formula; space group; system; functional; result
FeIr3; P4/mmm; -; PBEsol; "density of states within about 0.4 eV of the Fermi energy 1.085 states/eV per atom; max. atomic spin moment ms 2.308 Bohr magnetons"
TaNb2CN2; P3m1; neutral Nb vacancy (site 1 of 4), 48-atom cell; r²SCAN-L; density of states within about 0.4 eV of the Fermi energy 0.318 states/eV per atom
orthorhombic CCr₄N₃Nb₄; Amm2; N-site Cl (ClN) (site 2 of 2), 1 in 6; LDA; density of states within about 0.4 eV of the Fermi energy 0.475 states/eV per atom
LaCu2Sb2S2O4; I4/mmm; neutral Sb vacancy, 44-atom cell; HSEsol; density of states within about 0.4 eV of the Fermi energy 0.286 states/eV per atom